Relaxed structures from a DFT study of these cases:
- an O vacancy with added F near the interface of Hf0.5Zr0.5O2/SiO2 on Si(001)
- an O vacancy near the interface of Hf0.5Zr0.5O2/SiO2 on Si(001)

They can include metastable forms and reference structures, such as a clean host or a free molecule. Learned potentials proposed many of the starting structures, and made any amorphous part.

A periodic cell (FH4Hf17O129Si122Zr16, net moment 1 μB), relaxed in r2SCAN:
289
Lattice="10.8885 0 0 0 10.8885 0 1.0861 -0.355 38.0228" pbc="T T T"
O 2.862 2.742 0.139
O 8.327 8.124 0.201
Si 4.04 3.87 0.278
Si 9.469 9.282 0.261
Si 1.601 1.743 0.409
Si 2.017 7.063 0.38
Si 4.118 9.401 0.416
Si 7.213 6.978 0.495
Si 7.52 1.812 0.569
Si 9.194 3.59 0.599
Si 0.253 8.162 1.541
Si 2.839 0.066 1.61
Si 5.683 2.798 1.649
Si 8.495 0.033 1.714
Si 3.041 5.475 1.72
Si 5.646 8.205 1.741
Si 0.113 2.775 1.848
Si 8.323 5.395 1.797
Si 4.283 1.392 2.973
Si 9.798 6.807 2.996
Si 1.542 9.544 2.997
Si 7.046 9.584 3.045
Si 1.572 4.169 3.068
Si 4.355 6.816 3.129
Si 9.796 1.307 3.193
Si 6.939 4.116 3.158
Si 5.641 0.04 4.382
Si 8.36 2.718 4.44
Si 2.94 2.751 4.376
Si 0.227 5.502 4.44
Si 2.924 8.201 4.385
Si 8.416 8.178 4.368
Si 0.269 -0.039 4.493
Si 5.659 5.479 4.535
Si 1.619 1.385 5.79
Si 6.992 1.374 5.783
Si 4.263 4.093 5.803
Si 9.745 4.104 5.776
Si 7.071 6.849 5.806
Si 1.581 6.857 5.784
Si 9.747 9.509 5.796
Si 4.297 9.555 5.764
Si 8.373 0.008 7.116
Si 0.226 2.74 7.134
Si 5.648 2.741 7.141
Si 2.922 5.483 7.137
Si 5.674 8.203 7.139
Si 2.963 0.03 7.162
Si 8.405 5.462 7.166
Si 0.217 8.171 7.166
Si 4.326 1.39 8.53
Si 9.729 1.371 8.479
Si 1.574 4.126 8.497
Si 7.011 4.094 8.501
Si 4.306 6.821 8.496
Si 9.757 6.818 8.542
Si 1.581 9.541 8.503
Si 7.038 9.559 8.509
Si 11.069 -0.007 9.837
Si 2.965 2.795 9.845
Si 5.705 0.036 9.877
Si 8.359 2.716 9.856
Si 5.658 5.455 9.866
Si 11.11 5.452 9.892
Si 2.962 8.192 9.862
Si 8.38 8.189 9.882
Si 1.573 1.393 11.089
Si 9.698 4.088 11.204
Si 1.599 6.83 11.225
Si 7 6.825 11.225
Si 4.361 9.549 11.208
Si 7.038 1.372 11.296
Si 4.329 4.114 11.282
Si 9.718 9.55 11.273
Si 2.978 0.101 12.421
Si 11.074 2.666 12.457
Si 2.977 5.523 12.617
Si 8.348 5.465 12.575
Si 5.689 8.188 12.634
Si 11.123 8.185 12.583
Si 8.343 -0.023 12.704
Si 5.687 2.739 12.673
Si 1.544 4.055 13.736
Si 1.679 9.615 13.761
Si 9.742 6.819 13.924
Si 4.288 1.329 13.959
Si 9.794 1.333 13.955
Si 7.026 4.133 14.042
Si 4.272 6.922 14.059
Si 7.006 9.495 14.15
Si 2.632 2.534 15.104
Si 10.946 5.201 15.089
Si 0.572 0.189 15.186
Si 8.738 2.987 15.21
Si 3.295 8.773 15.226
Si 5.864 5.773 15.336
Si 5.105 10.407 15.254
Si 8.245 7.858 15.431
O 1.576 1.401 15.627
O 9.855 4.102 15.702
O 7.071 6.781 15.789
H 0.839 5.837 16.174
O 8.177 2.229 16.546
O 3.035 3.334 16.462
O 11.236 10.261 16.596
H 5.387 -0.062 16.658
O 5.127 5.407 16.745
O 2.507 8.63 16.69
O 8.957 8.141 16.894
Si 1.328 9.366 17.551
Si 7.861 2.744 18.046
Si 2.57 3.402 18.012
O 6.464 3.558 17.963
O 10.014 5.951 18.003
O 1.054 4.022 18.134
Si 9.801 7.549 18.149
Si 5.305 4.667 18.163
O 11.246 8.266 18.241
O 9.214 3.515 18.549
O 2.624 1.929 18.649
O 3.817 4.23 18.674
Si 10.485 4.547 18.688
O 2.055 10.249 18.695
O 7.488 1.507 18.99
O 5.931 5.611 19.325
O 8.959 7.838 19.547
Si 2.081 0.729 19.572
O 11.426 1.114 19.926
O 6.578 10.097 19.967
Si 7.494 0.533 20.262
O 10.692 4.823 20.26
O 9.075 0.128 20.441
Si 6.375 5.252 20.843
O 2.939 0.579 20.924
Si 10.334 0.917 21.07
O 7.845 4.659 21.134
Si 9.172 8.213 21.091
Hf 5.93 8.84 21.327
O 5.314 4.185 21.482
O 6.359 6.729 21.537
O 10.482 8.923 21.488
O 7.094 1.213 21.656
O 3.277 5.748 21.737
O 9.993 2.355 21.814
Zr 9.725 4.335 21.865
F 9.348 6.709 21.917
O 4.095 8.24 21.873
O 7.879 8.643 21.993
O 2.883 3.141 22.213
Si 3.924 4.361 22.264
O 1.519 7.62 22.259
O 10.894 0.227 22.422
Si 3.013 7.174 22.437
O 5.406 10.279 22.603
Hf 3.179 1.056 22.843
O 11.283 4.788 23.146
Zr 0.689 9.211 23.186
O 2.546 9.959 23.299
Zr 7.533 6.679 23.393
Hf 6.605 0.867 23.567
O 4.954 1.967 23.56
O 1.553 1.809 23.726
O 3.86 4.582 23.922
O 6.454 5.042 23.866
O 8.859 4.967 23.865
Hf 10.429 1.517 24.039
O 8.432 2.026 23.993
O 3.364 7.215 24.1
O 5.886 7.634 24.098
Hf 1.85 3.821 24.208
Zr 4.411 9.243 24.21
Zr 10.443 6.007 24.82
O 8.756 7.488 24.784
O 11.464 7.834 24.755
O 10.648 10.617 24.832
O 6.253 10.172 24.923
O 3.725 0.328 25.021
Zr 7.487 3.623 25.078
Hf 5.028 5.939 25.067
O 10.971 3.114 25.287
O 1.418 5.492 25.482
O 6.603 1.709 25.552
Zr 4.492 2.191 25.755
O 2.644 3.05 25.951
O 5.591 4.066 26.021
Hf 2.153 7.344 26.101
O 3.725 8.774 26.11
O 6.725 6.305 26.346
O 3.762 6.064 26.59
O 8.623 9.759 26.579
O 9.773 5.999 26.664
Zr 6.791 -0.227 26.828
Hf 8.307 7.621 26.835
O 1.435 0.806 26.937
O 1.266 9.135 26.949
Hf 10.522 10.441 26.885
O 8.017 3.767 26.956
Zr 3.048 10.536 26.973
O 9.925 1.489 27.092
Hf 0.922 2.744 27.205
O 4.822 0.808 27.401
O 6.54 8.795 27.634
Zr 6.496 4.935 27.948
O 1.868 6.862 28.117
O 9.964 7.938 28.097
O 7.325 1.146 28.247
O 10.396 3.951 28.267
O 2.244 3.76 28.401
Hf 8.894 2.521 28.465
O 4.889 3.694 28.541
Zr 3.365 5.467 28.583
O 8.021 6.207 28.601
Hf 9.948 5.882 28.838
O 5.219 6.412 28.921
O 2.765 9.708 28.962
O 10.593 10.344 28.964
Zr 0.833 8.527 29.069
Zr 5.616 1.881 29.236
O 0.889 1.88 29.442
O 7.301 3.485 29.459
Hf 5.792 8.332 29.47
O 5.433 10.46 29.741
O 3.726 1.49 29.917
O 11.056 6.948 30.215
Hf 2.351 2.948 30.282
O 9.246 1.891 30.365
O 2.887 5.1 30.467
O 7.394 8.194 30.474
Hf 3.623 10.357 30.589
Zr 10.884 0.499 30.69
O 9.542 4.687 30.808
O 4.415 8.458 30.971
O 0.902 9.371 30.997
O 5.838 2.517 31.312
Zr 7.909 3.254 31.486
O 1.986 0.872 31.68
O 1.039 3.676 31.732
Si 10.571 4.508 32.032
Si 7.712 8.418 32.04
O 3.495 3.359 32.152
O 7.075 4.969 32.155
Hf 11.163 7.867 32.236
O 2.391 7.214 32.349
O 9.172 7.862 32.32
O 9.876 0.135 32.408
O 7.463 9.971 32.394
Si 4.838 2.601 32.596
Zr 2.507 5.174 32.566
O 7.778 1.722 32.738
O 11.219 5.813 32.715
O 3.224 9.842 32.774
O 6.5 7.617 32.869
Si 8.391 0.263 33.028
O 4.289 1.116 32.987
Hf 4.06 7.958 33.034
Si 2.772 0.482 33.072
O 9.752 3.602 33.145
O 4.734 5.956 33.052
Si 6.381 5.961 33.191
O 5.441 3.332 33.926
O 11.208 8.73 34.024
O 1.942 0.786 34.391
O 2.43 5.222 34.53
O 8.234 0.072 34.648
O 7.198 5.844 34.6
Si 9.982 3.447 34.802
O 3.416 7.641 34.903
O 11.508 2.887 35.142
O 8.79 2.519 35.341
O 9.267 7.478 35.337
O 3.484 2.564 35.41
O 9.647 4.921 35.365
Si 1.959 1.965 35.516
Si 5.111 2.823 35.456
Si 2.447 6.486 35.541
Si 10.76 8.158 35.455
O 6.193 1.596 35.621
Si 8.498 6.069 35.56
Si 7.803 1.261 35.653
O 11.829 7.007 35.844
O 5.437 3.836 36.696
O 10.806 9.251 36.689
O 1.872 1.282 36.986
O 2.885 5.912 37
O 7.88 6.003 37.064
O 8.156 0.803 37.153
H 5.854 9.616 37.229
H 10.767 3.658 37.293
O 4.119 7.912 37.967

A periodic cell (FH4Hf17O129Si122Zr16, charge +1), relaxed in r2SCAN:
289
Lattice="10.8885 0 0 0 10.8885 0 1.0861 -0.355 38.0228" pbc="T T T"
O 2.868 2.763 0.115
O 8.331 8.14 0.17
Si 4.048 3.888 0.278
Si 9.473 9.296 0.257
Si 1.613 1.762 0.409
Si 2.022 7.079 0.388
Si 4.117 9.416 0.406
Si 7.22 6.993 0.483
Si 7.53 1.828 0.566
Si 9.201 3.608 0.591
Si 0.255 8.181 1.539
Si 2.846 0.084 1.606
Si 5.69 2.814 1.642
Si 8.501 0.05 1.71
Si 3.05 5.493 1.722
Si 5.65 8.223 1.726
Si 0.121 2.797 1.841
Si 8.33 5.415 1.787
Si 4.286 1.414 2.969
Si 9.799 6.829 2.993
Si 1.545 9.568 2.993
Si 7.047 9.604 3.036
Si 6.943 4.138 3.149
Si 1.575 4.192 3.066
Si 4.363 6.84 3.124
Si 9.802 1.33 3.186
Si 5.645 0.063 4.375
Si 8.365 2.743 4.433
Si 2.944 2.775 4.372
Si 0.23 5.528 4.436
Si 2.929 8.227 4.379
Si 8.417 8.203 4.362
Si 0.273 -0.014 4.489
Si 5.665 5.503 4.529
Si 1.621 1.412 5.786
Si 6.994 1.401 5.776
Si 4.267 4.121 5.798
Si 9.746 4.131 5.77
Si 1.582 6.887 5.778
Si 7.073 6.876 5.802
Si 9.747 9.537 5.789
Si 4.298 9.583 5.758
Si 8.375 0.038 7.109
Si 0.228 2.77 7.128
Si 5.65 2.768 7.137
Si 2.924 5.514 7.13
Si 5.675 8.232 7.133
Si 2.965 0.059 7.158
Si 8.408 5.492 7.162
Si 0.219 8.203 7.16
Si 4.324 1.422 8.527
Si 9.728 1.404 8.473
Si 7.011 4.126 8.496
Si 1.577 4.157 8.489
Si 4.303 6.856 8.49
Si 9.759 6.851 8.537
Si 1.579 9.576 8.5
Si 7.037 9.592 8.501
Si 11.071 0.034 9.834
Si 2.964 2.829 9.843
Si 5.703 0.068 9.872
Si 8.361 2.75 9.851
Si 5.654 5.488 9.856
Si 11.116 5.485 9.884
Si 2.958 8.229 9.858
Si 8.38 8.227 9.873
Si 1.569 1.437 11.095
Si 9.706 4.121 11.195
Si 1.6 6.864 11.222
Si 6.995 6.863 11.207
Si 4.353 9.588 11.207
Si 7.032 1.412 11.287
Si 4.325 4.152 11.28
Si 9.716 9.592 11.263
Si 2.978 0.15 12.426
Si 11.076 2.715 12.473
Si 8.35 5.503 12.546
Si 2.978 5.561 12.622
Si 5.679 8.216 12.62
Si 11.117 8.222 12.568
Si 8.338 0.022 12.691
Si 5.683 2.779 12.67
Si 1.675 9.648 13.746
Si 1.541 4.113 13.763
Si 9.721 6.863 13.899
Si 4.28 1.39 13.973
Si 9.777 1.38 13.958
Si 7.036 4.181 14.018
Si 4.281 6.949 14.07
Si 6.987 9.539 14.116
Si 2.615 2.585 15.136
Si 10.924 5.269 15.091
Si 0.561 0.227 15.159
Si 8.733 3.05 15.212
Si 3.301 8.813 15.205
Si 5.102 10.451 15.239
Si 5.887 5.797 15.341
Si 8.219 7.916 15.387
O 1.561 1.434 15.61
O 9.843 4.164 15.721
O 7.067 6.831 15.825
H 0.783 5.929 16.186
O 8.147 2.327 16.567
O 2.96 3.32 16.551
O 11.242 10.32 16.586
H 5.395 -0.044 16.65
O 5.181 5.317 16.741
O 2.521 8.675 16.679
O 8.971 8.293 16.808
Si 1.353 9.436 17.521
Si 7.848 2.803 18.071
O 6.348 3.418 18.125
Si 2.45 3.489 18.074
O 0.966 4.199 18.139
O 9.895 6.142 18.052
Si 9.765 7.754 18.113
Si 5.26 4.621 18.182
O 11.255 8.369 18.239
O 9.11 3.711 18.563
O 2.112 10.335 18.644
O 3.752 4.273 18.711
Si 10.399 4.733 18.693
O 2.345 2.074 18.837
O 7.705 1.501 19.025
O 5.943 5.594 19.303
O 8.902 8.249 19.439
Si 1.97 0.726 19.626
O 6.388 10.18 19.936
O 11.277 0.796 20.034
Si 7.329 0.571 20.252
O 10.628 4.996 20.267
O 8.894 -0.126 20.568
Si 9.036 9.035 20.836
Si 6.287 5.361 20.855
O 2.846 0.587 20.975
Si 10.167 0.93 21.16
Hf 5.797 8.888 21.326
O 9.672 2.437 21.357
O 7.8 5.047 21.37
O 5.295 4.223 21.494
O 6.125 6.839 21.509
O 10.433 8.968 21.515
O 7.005 1.254 21.651
Zr 9.728 4.372 21.848
O 3.238 5.75 21.755
O 3.978 8.304 21.942
O 7.797 8.719 21.872
O 2.885 3.118 22.289
Si 3.901 4.369 22.294
O 1.443 7.594 22.321
F 9.641 6.609 22.523
Si 2.939 7.166 22.464
O 10.529 0.36 22.617
O 5.268 10.358 22.615
Hf 3.123 1.021 22.888
O 11.283 4.61 23.147
Zr 7.598 6.633 23.199
Zr 11.477 9.201 23.221
O 2.447 9.966 23.349
Hf 6.573 0.855 23.59
O 4.916 1.968 23.658
O 1.467 1.75 23.762
O 3.856 4.6 23.942
O 8.866 4.771 23.949
O 6.483 5.085 23.861
O 8.475 1.943 24.01
O 5.875 7.648 24.027
O 3.335 7.202 24.119
Zr 4.383 9.195 24.185
Hf 1.848 3.765 24.25
Hf 10.411 1.417 24.456
Zr 10.421 5.985 24.711
O 8.635 7.377 24.784
O 11.428 7.806 24.779
O 6.228 10.15 24.89
O 10.721 10.417 24.938
Zr 7.525 3.618 25.044
Hf 5.064 5.974 25.036
O 3.694 0.317 25.085
O 11.049 3.113 25.433
O 1.41 5.465 25.422
O 6.624 1.661 25.569
Zr 4.584 2.214 25.814
O 2.725 2.945 25.974
O 5.615 4.027 25.958
Hf 2.137 7.275 26.079
O 3.712 8.744 26.093
O 6.681 6.271 26.396
O 8.558 9.682 26.519
O 3.769 6.024 26.572
O 9.809 5.992 26.62
Hf 8.293 7.544 26.795
Zr 6.772 10.59 26.805
O 1.413 0.719 26.928
O 9.863 1.343 26.905
O 8.034 3.722 26.938
O 1.32 9.063 26.982
Hf 10.466 10.218 26.955
Zr 3.004 10.449 26.973
Hf 1.002 2.668 27.295
O 4.745 0.82 27.385
O 6.483 8.757 27.621
Zr 6.532 4.886 27.947
O 10.011 8.022 27.991
O 1.864 6.789 28.118
O 7.307 1.066 28.227
O 10.407 3.86 28.241
Hf 8.899 2.412 28.388
O 2.308 3.733 28.404
O 4.951 3.594 28.457
Zr 3.395 5.454 28.573
O 8.086 6.16 28.579
Hf 10.008 5.822 28.763
O 5.256 6.352 28.939
O 2.805 9.679 28.964
O 10.632 10.336 28.996
Zr 0.873 8.484 29.094
Zr 5.648 1.829 29.285
O 0.954 1.85 29.409
O 7.357 3.413 29.427
Hf 5.799 8.297 29.478
O 5.45 10.45 29.737
O 3.759 1.473 29.947
O 11.033 6.927 30.168
O 9.296 1.84 30.294
Hf 2.393 2.937 30.309
O 7.42 8.181 30.447
O 2.929 5.066 30.458
Hf 3.643 10.338 30.609
Zr 10.921 0.49 30.712
O 9.59 4.651 30.769
O 4.429 8.441 30.965
O 0.948 9.34 31.002
O 5.862 2.523 31.305
Zr 7.961 3.249 31.459
O 2.014 0.859 31.683
O 1.067 3.649 31.729
Si 10.6 4.491 32.011
Si 7.737 8.397 32.019
O 7.097 4.95 32.121
O 3.522 3.344 32.161
O 2.42 7.2 32.343
O 9.196 7.841 32.295
Hf 11.183 7.852 32.256
O 9.901 0.115 32.402
O 7.491 9.95 32.372
Si 4.873 2.594 32.604
Zr 2.542 5.163 32.583
O 7.815 1.701 32.676
O 11.251 5.8 32.684
O 6.521 7.593 32.837
O 3.256 9.832 32.773
Si 8.409 0.246 33.016
O 4.327 1.101 32.972
O 4.755 5.937 33.041
Si 2.807 0.474 33.083
O 9.766 3.597 33.117
Hf 4.086 7.941 33.051
Si 6.407 5.937 33.172
O 5.475 3.33 33.925
O 11.219 8.73 34.015
O 1.97 0.779 34.39
O 2.444 5.221 34.531
O 8.232 0.075 34.63
O 7.225 5.828 34.573
Si 9.998 3.443 34.787
O 3.432 7.629 34.898
O 11.525 2.882 35.11
O 8.796 2.517 35.3
O 9.668 4.921 35.336
O 9.279 7.478 35.309
O 3.501 2.571 35.382
Si 1.977 1.969 35.512
Si 5.128 2.828 35.462
Si 8.516 6.066 35.549
Si 10.766 8.163 35.455
Si 7.814 1.263 35.649
O 6.204 1.596 35.615
Si 2.455 6.483 35.553
O 11.836 7.007 35.822
O 5.452 3.85 36.688
O 10.818 9.26 36.676
O 1.885 1.295 36.978
O 2.888 5.917 37.007
O 7.897 6.006 37.045
O 8.183 0.815 37.141
H 5.847 9.631 37.213
H 10.763 3.665 37.276
O 4.117 7.928 37.951

A periodic cell (FH4Hf17O129Si122Zr16, charge +1), relaxed in r2SCAN:
289
Lattice="10.8885 0 0 0 10.8885 0 1.0861 -0.355 38.0228" pbc="T T T"
O 2.863 2.748 0.119
O 8.328 8.126 0.178
Si 4.041 3.874 0.284
Si 9.468 9.286 0.264
Si 1.605 1.749 0.414
Si 2.015 7.065 0.388
Si 4.113 9.401 0.406
Si 7.215 6.983 0.495
Si 7.523 1.816 0.566
Si 9.195 3.595 0.594
Si 0.252 8.168 1.541
Si 2.84 0.069 1.604
Si 5.685 2.8 1.645
Si 8.494 0.038 1.713
Si 3.043 5.479 1.724
Si 5.644 8.212 1.733
Si 0.115 2.785 1.846
Si 8.326 5.401 1.792
Si 4.282 1.397 2.969
Si 9.796 6.813 2.994
Si 1.542 9.552 2.993
Si 7.043 9.591 3.04
Si 1.571 4.177 3.068
Si 4.358 6.824 3.125
Si 9.797 1.315 3.188
Si 6.94 4.122 3.151
Si 5.64 0.047 4.377
Si 8.361 2.727 4.434
Si 2.941 2.758 4.372
Si 0.227 5.512 4.438
Si 2.925 8.21 4.379
Si 8.414 8.187 4.363
Si 0.27 -0.03 4.488
Si 5.661 5.487 4.529
Si 1.618 1.393 5.784
Si 6.992 1.385 5.776
Si 4.264 4.103 5.796
Si 9.744 4.113 5.77
Si 1.581 6.87 5.777
Si 7.07 6.858 5.8
Si 9.746 9.519 5.788
Si 4.295 9.565 5.757
Si 8.374 0.02 7.106
Si 0.225 2.751 7.126
Si 5.647 2.751 7.135
Si 2.923 5.496 7.128
Si 5.673 8.214 7.131
Si 2.963 0.04 7.156
Si 8.405 5.473 7.16
Si 0.218 8.184 7.158
Si 4.323 1.401 8.523
Si 9.727 1.384 8.471
Si 1.576 4.138 8.483
Si 7.01 4.106 8.493
Si 4.303 6.836 8.488
Si 9.759 6.831 8.532
Si 1.579 9.556 8.498
Si 7.038 9.572 8.495
Si 11.07 0.012 9.831
Si 8.358 2.729 9.847
Si 2.962 2.808 9.835
Si 5.705 0.047 9.865
Si 5.654 5.468 9.854
Si 11.116 5.464 9.878
Si 2.959 8.208 9.856
Si 8.381 8.207 9.866
Si 1.569 1.416 11.088
Si 9.706 4.101 11.187
Si 1.599 6.841 11.216
Si 7 6.843 11.2
Si 4.359 9.567 11.2
Si 7.032 1.386 11.284
Si 4.324 4.127 11.271
Si 9.715 9.568 11.26
Si 2.984 0.131 12.414
Si 11.072 2.689 12.463
Si 8.357 5.486 12.54
Si 2.976 5.533 12.611
Si 5.689 8.196 12.613
Si 11.117 8.198 12.563
Si 8.338 -0.005 12.691
Si 5.682 2.754 12.662
Si 1.683 9.626 13.727
Si 1.536 4.085 13.75
Si 9.728 6.839 13.904
Si 4.282 1.363 13.97
Si 9.781 1.352 13.953
Si 7.041 4.156 13.999
Si 4.288 6.918 14.046
Si 6.994 9.512 14.123
Si 0.571 0.197 15.147
Si 2.611 2.559 15.122
Si 10.925 5.234 15.09
Si 8.728 3.022 15.2
Si 3.305 8.772 15.178
Si 5.099 10.419 15.235
Si 5.892 5.768 15.319
Si 8.226 7.883 15.399
O 1.565 1.405 15.613
O 9.84 4.132 15.714
O 7.068 6.799 15.817
H 0.786 5.882 16.193
O 8.117 2.303 16.545
O 2.95 3.328 16.522
H 5.382 -0.077 16.648
O 2.51 8.594 16.638
O 11.248 10.265 16.559
O 5.179 5.279 16.711
O 8.971 8.234 16.834
Si 1.364 9.376 17.486
Si 7.826 2.76 18.057
O 6.339 3.402 18.136
Si 2.459 3.465 18.052
O 9.923 6.086 18.077
Si 9.783 7.695 18.128
O 0.963 4.138 18.163
Si 5.256 4.609 18.162
O 11.268 8.329 18.237
O 9.093 3.664 18.544
O 2.157 10.281 18.581
O 3.747 4.268 18.692
Si 10.394 4.667 18.715
O 2.415 2.029 18.778
O 7.648 1.428 18.97
O 5.932 5.607 19.266
Si 1.961 0.686 19.531
O 8.944 8.165 19.476
O 11.23 0.779 19.778
O 6.349 10.115 19.926
Si 7.301 0.505 20.212
O 10.601 4.9 20.301
O 8.875 10.687 20.504
Si 6.256 5.372 20.821
O 2.747 0.549 20.934
Si 10.158 0.908 20.941
Si 9.018 8.985 20.854
O 9.466 2.336 21.071
O 5.259 4.241 21.447
O 7.756 5.045 21.357
Hf 5.737 8.874 21.354
O 6.09 6.832 21.499
O 6.974 1.171 21.619
O 10.369 8.981 21.625
Zr 9.62 4.186 21.799
O 3.135 5.732 21.769
O 3.902 8.273 21.757
O 7.77 8.67 21.871
O 2.918 3.083 22.253
Si 3.878 4.373 22.26
O 10.731 0.496 22.384
Si 2.907 7.189 22.437
O 1.397 7.607 22.387
F 9.699 6.517 22.539
O 5.187 10.38 22.636
Hf 3.215 0.976 22.808
O 11.1 3.673 23.038
Zr 7.599 6.644 23.151
Zr 11.504 9.277 23.245
O 2.521 9.939 23.378
Hf 6.597 0.861 23.583
O 4.941 1.963 23.681
O 1.702 1.638 23.885
O 8.461 2.039 23.894
O 3.872 4.602 23.906
O 6.491 5.113 23.854
O 8.884 4.793 23.955
O 5.863 7.678 23.963
Hf 10.506 1.657 24.109
O 3.357 7.252 24.082
Hf 1.902 3.707 24.235
Zr 4.413 9.227 24.269
Zr 10.309 6.088 24.741
O 10.666 -0.212 24.828
O 8.576 7.417 24.783
O 11.348 7.935 24.823
O 6.327 10.153 24.874
Zr 7.522 3.642 25.044
Hf 5.052 5.99 25.012
O 1.359 5.533 25.087
O 3.809 0.25 25.177
O 11.102 3.071 25.472
O 6.675 1.675 25.569
Zr 4.597 2.212 25.839
O 5.615 4.041 25.939
O 2.759 2.993 25.971
Hf 2.111 7.288 26.033
O 3.712 8.687 26.146
O 6.634 6.324 26.392
O 3.682 5.967 26.499
O 9.783 6.015 26.606
O 8.646 9.721 26.559
Zr 6.867 -0.236 26.802
Hf 8.267 7.59 26.833
O 8.022 3.762 26.943
Hf 10.551 10.391 26.863
O 1.509 0.732 26.964
O 1.312 9.096 26.967
Zr 3.063 10.427 27.035
O 9.952 1.424 27.14
Hf 0.977 2.655 27.32
O 4.786 0.85 27.424
O 6.521 8.817 27.623
Zr 6.501 4.913 27.933
O 1.8 6.769 28.04
O 9.964 7.92 28.088
O 7.325 1.121 28.246
O 10.418 3.93 28.268
O 4.935 3.603 28.433
O 2.3 3.72 28.413
Hf 8.9 2.513 28.461
Zr 3.348 5.459 28.546
O 8.036 6.176 28.572
Hf 9.974 5.867 28.828
O 5.195 6.394 28.887
O 10.631 10.314 28.95
O 2.816 9.639 28.993
Zr 0.832 8.497 29.074
Zr 5.642 1.853 29.289
O 0.931 1.855 29.441
O 7.312 3.466 29.465
Hf 5.776 8.322 29.47
O 5.442 10.46 29.749
O 3.746 1.479 29.953
O 11.079 6.92 30.201
O 9.278 1.881 30.343
Hf 2.377 2.942 30.321
O 2.924 5.08 30.444
O 7.38 8.162 30.457
Hf 3.642 10.348 30.632
Zr 10.895 0.475 30.694
O 9.557 4.693 30.792
O 4.444 8.458 30.991
O 0.911 9.354 30.991
O 5.841 2.529 31.323
Zr 7.929 3.261 31.496
O 1.986 0.864 31.688
O 1.048 3.685 31.725
Si 10.579 4.515 32.026
Si 7.715 8.401 32.023
O 7.078 4.967 32.145
O 3.5 3.357 32.168
O 2.409 7.217 32.346
O 9.182 7.853 32.282
Hf 11.172 7.867 32.258
O 9.879 0.113 32.392
O 7.47 9.957 32.364
Si 4.845 2.599 32.615
Zr 2.523 5.183 32.576
O 7.79 1.704 32.7
O 11.23 5.818 32.71
O 3.228 9.837 32.78
O 6.512 7.607 32.867
Si 8.392 0.246 33.017
O 4.294 1.105 32.972
Si 2.773 0.478 33.088
O 9.75 3.606 33.125
O 4.739 5.951 33.053
Hf 4.074 7.952 33.066
Si 6.388 5.952 33.195
O 5.454 3.33 33.934
O 11.201 8.736 34.024
O 1.943 0.78 34.399
O 2.434 5.224 34.526
O 8.222 0.065 34.631
O 7.202 5.831 34.596
Si 9.983 3.443 34.795
O 3.415 7.634 34.91
O 11.512 2.887 35.118
O 8.786 2.509 35.304
O 9.649 4.918 35.349
O 9.264 7.475 35.316
O 3.487 2.564 35.391
Si 1.961 1.969 35.521
Si 5.114 2.821 35.47
Si 10.752 8.16 35.461
Si 7.804 1.254 35.649
O 6.193 1.589 35.614
Si 8.5 6.066 35.563
Si 2.441 6.48 35.555
O 11.821 7.001 35.823
O 5.443 3.84 36.696
O 10.809 9.254 36.684
O 1.87 1.291 36.986
O 2.873 5.907 37.006
O 8.172 0.804 37.141
O 7.884 6.001 37.06
H 5.844 9.613 37.213
H 10.759 3.655 37.281
O 4.115 7.909 37.952
